DFT results

Crystal & Space group & Case & Functional & Result \\
\hline
VInSe4 & P2/m & two-dimensional (2D) nanosheet, 1 layer & PBE+D3(BJ) & density of states within about 0.2 eV of the Fermi energy 0.593 states/eV per atom; DOS spin polarization near EF 36.10 %; largest on-site spin moment 0.721 μ_B \\
ordered Hg0.5Zn0.5S & P3m1 & Cl substitutional on S (site 1 of 6), 1 in 18 & r²SCAN & substitution energy 0.0 eV \\
GaIn2P3 & Imm2 & (100) face, 6.0 Å film & LDA & γ_surf 0.9 J/m2 \\
ordered Mg0.25Zn0.75O & Cm & (010) face, 8.2 Å film & PET-OMAD-S+D3(BJ) (machine-learned potential) & γ_surf 1.5 J/m2 \\